At the HSE12s level, PdSnS<sub>4</sub> (P2/m) shows a calculated band gap of 1.12 eV.

According to HSE06, a Ba<sub>2</sub>SnTe<sub>3</sub>(001) slab (C2/c) (slab thickness = 9.0 Å) has a calculated band gap of 2.30 eV.

At the HSEsol level, Au<sub>3</sub>Al<sub>2</sub> (Pnma) shows a calculated band gap of 0.00 eV.

At the HSE06+D3(BJ) level, NbWS3Se (Pm) shows a calculated band gap of 0.00 eV.